Simulation summary

crystal & case & method & remark & initial-state Ga 1s binding-energy shift (relative to its element's mean in the defect-free film) [eV] & initial-state Ga 1s binding-energy shift (relative to the same atom without the defect) [eV] \\
\hline
non-crystalline Ga₂O₃ & Ga atom (bonded to 6 O; 3.90 Å from the defect) at interstitial H (charge -1; as H on metal; nearest metals Ga at 1.5 Å, Ga at 2.6 Å, Ga at 2.6 Å, Ga at 2.7 Å and Ga at 3.4 Å) & r²SCAN & not checked against measurements; a learned potential made the glass; usually not the lowest form at this charge; without the cell's charged background, about 0.2 eV higher per unit of positive charge; with the core hole its sign may differ & -0.41 & -0.05 \\
amorphous In-Ga mixed oxide with a molar In-to-Ga ratio of 1:5 & Ga atom (bonded to 4 O; 3.52 Å from the defect) at an O vacancy with two H 3.9 and 4.1 Å away (charge 0; as two H on metals; the missing O was bonded to 3 Ga; the metals nearest to the vacant site are Ga at 2.1 Å, Ga at 2.1 Å, Ga at 2.8 Å, Ga at 2.9 Å and Ga at 2.9 Å) & r²SCAN & not checked against measurements; a learned potential made the glass; includes a lasting rearrangement of the glass; with the core hole its sign may differ & 0.22 & 0.34 \\
amorphous Ga-Zn oxide (Ga:Zn = 1:1) & Ga atom (with a share of the trapped electrons; neighbours O at 1.87, 1.93 and 1.95 Å; nearest metal Ga at 2.49 Å; 1.63 Å from the defect) at an O vacancy (charge 0; the missing O was bonded to 2 Ga and 2 Zn; nearest metals Ga at 1.2 Å, Ga at 1.6 Å, Zn at 2.4 Å, Zn at 2.4 Å and Zn at 3.4 Å) & r²SCAN & not checked against measurements; a learned potential made the glass; with the core hole its sign may differ & 0.21 & 0.09 \\
amorphous 3:2:1 indium-gallium-zinc oxide & Ga atom (bonded to 4 O; to 5 O without the defect; 3.43 Å from the defect) at interstitial H (charge -1; as a hydroxyl; nearest metals Ga at 2.4 Å, In at 2.8 Å, In at 3.0 Å, In at 3.2 Å and Ga at 3.2 Å) & r²SCAN & not checked against measurements; a learned potential made the glass; it may ionize in a larger cell; metals trap two of the electrons, and in HSE06 such forms are almost never as stable as charge +1; includes a lasting rearrangement of the glass; without the cell's charged background, about 0.2 eV higher per unit of positive charge; with the core hole its sign may differ & -0.20 & -0.02 \\